With r²SCAN, we obtain for HfTiSi$_2$S$_8$ (I$\bar{4}$m2) ([100] axis strained uniaxially by -0.75%) a calculated band gap of 1.08 eV.
Calculations on ordered CaTe$_{0.2}$Se$_{0.8}$ (Immm) with r²SCAN yield a V/N of 27.4 Å³/atom.
With r²SCAN, we obtain for Cu$_3$AlS$_4$ (I$\bar{4}$2m) ([001] axis strained uniaxially by +1.5%) a V/N of 17.9 Å³/atom.
Calculations on TaPt (R-3m) with r²SCAN yield a basal-plane resistivity due to electron-phonon scattering at 300 K of 8.926 μΩ·cm, a phonon-limited electrical resistivity ρ$_c$ at 300 K of 23.71 μΩ·cm, a λ of 0.491 and an electronic MFP λ$_e$ (T = 300 K) of 7.625 nm.
Calculations on Ti2SiGeO8 (I-4m2) with HSE yield a calculated direct gap E$_g$,dir of 4.459 eV.
Calculations on MgB (R$\bar{3}$m) with HSE03 yield a D(E) averaged from about 0.2 eV below to about 0.2 eV above E$_F$ of 0.163 states/eV per atom and a mean Fermi speed of 8.157 10⁵ m/s.
Calculations on Cs$_2$MoOF$_5$ (I4mm) (biaxially strained by -2.4% in the (001) plane) with HSE yield a maximum spin magnetic moment on a single atom of 0.534 μ_B, a strain energy E$_s$ of 1.748 meV/atom and a mean in-plane normal stress in the tension-positive convention of -0.537 GPa.
Calculations on Au$_2$CuSiTe$_4$ (I$\bar{4}$) with optB88-vdW yield a D(E) averaged from about 0.2 eV below to about 0.2 eV above E$_F$ of 0.581 states/eV per atom.